Calculated properties

[r2SCAN] orthorhombic CNY4 in Imma: calculated bandgap energy = 0.00 eV
[r2SCAN] Zn2GaSbSe2 in Imm2: calculated bandgap energy = 1.11 eV
[r2SCAN] monoclinic O6PbTa2 in Pm: calculated bandgap energy = 3.16 eV
[DD-r²SCANH with spin-orbit coupling] trigonal CMg2N4Sn in P-3m1: calculated bandgap energy = 4.72 eV
[HSE06+D3] monoclinic HNOSn in P2_1/m: calculated bandgap energy = 3.29 eV
[HSE06+D3] hexagonal Cs3GaLiSb3Zn in P-6: calculated bandgap energy = 1.35 eV
[HSE06] Be2(BO3)(OH)·H2O in P1: calculated bandgap energy = 7.43 eV
[HSEsol] monoclinic BaBiHfS6Sc in Pc: calculated bandgap energy = 2.07 eV
[HSE06] monoclinic O2Sr in C2/c: calculated bandgap energy = 5.15 eV
[r2SCAN] orthorhombic Li2O5Zn4 in Pnnm: calculated bandgap energy = 1.70 eV
[HSE06] cubic Ga2H6Sr in Pa-3: calculated bandgap energy = 4.19 eV
[HSE06] MgNb6O16 in P1: calculated bandgap energy = 3.77 eV
[HSE06] triclinic F24H4NRhZn4Zr3 in P1: calculated bandgap energy = 4.37 eV
[HSE06] orthorhombic PbSr2 in Pnma: calculated bandgap energy = 0.25 eV
[HSE06] rhombohedral CdMg7O8 in R-3m: calculated bandgap energy = 4.19 eV
[r2SCAN] tetragonal Co4Ge2MnTi in I4_1/amd: calculated bandgap energy = 0.00 eV
[r²SCAN+U] monoclinic Cu2O11Ta4 in C2/c, no spin: calculated bandgap energy = 2.11 eV
[r²SCANh] rhombohedral Bi2FeGaO6 in R3: calculated bandgap energy = 3.08 eV
[HSE06] cubic AlO6Sr2V in Fm-3m: calculated bandgap energy = 2.59 eV
[HSE06] hexagonal N2OsTc3 in P6_3/mmc: calculated bandgap energy = 0.00 eV
[HSE06] monoclinic Ca2O8Ti3 in C2/m: calculated bandgap energy = 4.42 eV
[HSE06] tetragonal MnS2Zn in I-42d: calculated bandgap energy = 3.59 eV
[r2SCAN] monoclinic GeSnTe2 in P2/m: calculated bandgap energy = 0.19 eV
[HSE06] monoclinic In3Ir5S12 in C2/c: calculated bandgap energy = 1.54 eV